Calculated properties

| crystal | space group | case | functional | remark | result |
|---|---|---|---|---|---|
| InGaZnO4 | P2/m | oxygen–gallium divacancy (V_O–V_Ga), Ga and Zn ordered in rows, charge 0, spin 1/2, on the O site with 2 Ga and 2 Zn at a mean 1.99 Å, about C1 symmetry, nucleus: O with 2 Ga at 1.88 to 2.17 Å and 2 Zn at 1.99 to 2.00 Å, 2.55 Å from the atom with the most spin | PBEsol on HSE06 geometries | the sign means little, as η is near 1 | quadrupole coupling eQVzz/h of ¹⁷O -2.44 MHz |
| wurtzite ZnO | P63mc | Si on Zn's site next to a vacancy of Zn, charge +2, spin 1, about Cs symmetry, nucleus: O with 3 Zn at 2.00 to 2.01 Å, with the most spin, mean of 2 alike | r2SCAN on HSE06 geometries | - | quadrupole coupling eQVzz/h of ¹⁷O -7.23 MHz; net spin on the atom (in its Voronoi cell) 0.586 electrons |
| low quartz (SiO2) | - | interstitial iron (Fe_i), charge +1, spin 3/2, about C2 symmetry, nucleus: O with 2 Si at 1.61 to 1.63 Å, 2.95 Å from the atom with the most spin, mean of 2 alike | r2SCAN on HSE06 geometries | - | quadrupole coupling eQVzz/h of ¹⁷O -5.17 MHz; net spin on the atom (in its Voronoi cell) 0.000 electrons |
| zircon-type HfSiO4 | - | silicon-on-hafnium antisite (Si_Hf), charge -1, spin 1/2, about C1 symmetry, nucleus: O with 2 Si at 1.65 to 1.75 Å and 1 Hf at 2.35 Å, 1.75 Å from the atom with the most spin | r2SCAN on HSE06 geometries | - | quadrupole coupling eQVzz/h of ¹⁷O -4.85 MHz; net spin on the atom (in its Voronoi cell) 0.047 electrons |
| rutile TiO2 | - | copper dopant on a titanium site (Cu_Ti), charge +2, spin 5/2, about C1 symmetry, nucleus: O with 3 Ti at 1.91 to 2.03 Å, 3.51 Å from the atom with the most spin, mean of 2 alike | DD-PBE0 on HSE06 geometries | a lower, rearranged state exists; the sign means little, as η is near 1 | quadrupole coupling eQVzz/h of ¹⁷O 1.19 MHz |
| monoclinic HfO2 | P21/c | oxygen–oxygen complex (O_i–O_i), charge -1, spin 1/2, about C1 symmetry, nucleus: O with 2 O at 2.01 to 2.27 Å and 3 Hf at 2.09 to 2.36 Å, part of the defect and with the most spin | r2SCAN on HSE06 geometries | this charge is never the stable one | quadrupole coupling eQVzz/h of ¹⁷O -7.53 MHz; net spin on the atom (in its Voronoi cell) 0.543 electrons |
| monoclinic Ga2O3 | - | nitrogen–nitrogen complex (N_O–N_O), charge +1, spin 1/2, on the O site with 3 Ga at a mean 1.87 Å and the O site with 3 Ga at a mean 1.87 Å, about C2h symmetry, nucleus: O with 3 Ga at 1.84 to 1.95 Å, 3.18 Å from the atom with the most spin, mean of 4 alike | r2SCAN on HSE06 geometries | this charge is never the stable one | quadrupole coupling eQVzz/h of ¹⁷O 5.14 MHz; net spin on the atom (in its Voronoi cell) 0.017 electrons |
| θ-Al2O3 | C2/m | vacancy of Al next to a vacancy of O, charge -2, spin 1/2, on the Al site with 4 O at a mean 1.77 Å and the O site with 3 Al at a mean 1.83 Å, about Cs symmetry, nucleus: O with 3 Al at 1.77 to 1.89 Å, 1.86 Å from the atom with the most spin, mean of 2 alike | r2SCAN on HSE06 geometries | - | quadrupole coupling eQVzz/h of ¹⁷O 3.18 MHz; net spin on the atom (in its Voronoi cell) 0.018 electrons |
| HfZrO4 | Pc | interstitial nitrogen (N_i), polar orthorhombic phase, Hf and Zr in alternate (001) planes, charge 0, spin 1/2, about C1 symmetry, nucleus: O with 2 Hf at 2.06 to 2.16 Å and 1 Zr at 2.11 Å, 2.59 Å from the atom with the most spin | r2SCAN on HSE06 geometries | - | quadrupole coupling eQVzz/h of ¹⁷O 1.70 MHz; net spin on the atom (in its Voronoi cell) 0.031 electrons |
| rutile GeO2 | - | nitrogen dopant on an oxygen site (N_O), charge 0, spin 1/2, about C2v symmetry, nucleus: O with 3 Ge at 1.87 to 1.91 Å, 2.69 Å from the atom with the most spin, mean of 4 alike | r2SCAN on HSE06 geometries | - | quadrupole coupling eQVzz/h of ¹⁷O 7.62 MHz; net spin on the atom (in its Voronoi cell) 0.012 electrons |
| monoclinic ZrO2 | P21/c | F on O's site next to a vacancy of O, charge 0, spin 1/2, on the O site with 4 Zr at a mean 2.21 Å and the O site with 3 Zr at a mean 2.09 Å, about C1 symmetry, nucleus: O with 3 Zr at 2.05 to 2.14 Å, 5.08 Å from the atom with the most spin | r2SCAN on HSE06 geometries | - | quadrupole coupling eQVzz/h of ¹⁷O -0.65 MHz; net spin on the atom (in its Voronoi cell) 0.006 electrons |
| MgO | Fm-3m | vacancy on the magnesium sublattice (V_Mg), charge 0, spin 1, about D4h symmetry, nucleus: O with 6 Mg at 2.08 to 2.15 Å, 2.94 Å from the atom with the most spin, mean of 8 alike | r2SCAN on HSE06 geometries | HSE06, which gave the structure, may spread the hole too far | quadrupole coupling eQVzz/h of ¹⁷O -0.71 MHz; net spin on the atom (in its Voronoi cell) 0.034 electrons |
| cubic In2O3 | - | copper dopant on an indium site (Cu_In), charge -1, spin 1/2, on the In site with 6 O at a mean 2.19 Å, about C2 symmetry, nucleus: O with 3 In at 2.07 to 2.14 Å, 2.43 Å from the atom with the most spin, mean of 2 alike | hybrid DFT (HSE06) | the sign means little, as η is near 1 | quadrupole coupling eQVzz/h of ¹⁷O 2.58 MHz; field-gradient asymmetry η 0.90 |